Calculated properties

formula & symmetry & theory & mean atomic volume [A^3/atom] \\
\hline
YZrSn2 & Pm & HSE03 & 24.9 \\